With r2SCAN meta-GGA, we obtain for Y3InP4 (#221) a volume per atom of 23 Å3/atom. With DFT (PBE), we obtain for the (001) α-cristobalite silicon(IV) oxide surface (#92) (5.2 Å thick film) a conduction band minimum below the vacuum level of 4.6 eV. When SiO2 (phase not stated) is measured, the electron affinity is 0.9 eV. With DFT (PBE), we obtain for a neutral V vacancy (site 1 of 2) in NbWV2O8 (Cmm2) (24-atom cell) a density of states N(E) averaged over approximately EF ± 0.4 eV of 0.356 states/eV per atom, a spin polarisation near the Fermi level of 73.28 %, a total magnetization of the cell of 4.989 Bohr magnetons and a maximum local spin moment of 1.469 Bohr magnetons. Calculations on a neutral vacant copper site (VCu) in Ba2CuO2Cl (#166) (simulation box of 24 atoms) with DFT (PBEsol) yield a total magnetization of the cell of 1 Bohr magnetons and a maximum local spin moment of 0.155 Bohr magnetons.